Computed values

Compound & System & Functional & Remark & λ_eff [Å] \\
\hline
a shorted capacitor of polar (Pca21) ZrO2 (001) between Ti-ended TiN(111) electrodes & 8 cation planes thick, rock-salt TiN strained to fit the film, abrupt single-domain model, polarization counted from cubic fluorite, with 1/2 O removed and 1/2 N added for each outermost cation at its top interface, at the top electrode & r2SCAN+rVV10 & this method missed its lab check; a band edge is near the Fermi level in r2SCAN+rVV10, so carriers may spill into the film; includes any change in the interface's bonding & 0.078 \\